First-principles data

Compound  Case  Functional  Bader charge of the In atom [e]  Total Bader charge on the ligands [e]  Outward movement of the In atom [Å]  Shortest In–surface bond length [Å]  Number of bonds still linking the In atom to the surface
fluorine-terminated bixbyite-type In₂O₃(111) with a F surface density of 3.4 nm⁻²  top In atom (originally bonded to 3 O and 3 F) carrying 1 NH2 (the surface has 1 F fewer), lateral cell area of 1.78 nm²  r2SCAN+rVV10  1.95  -0.50  0.09  2.12  5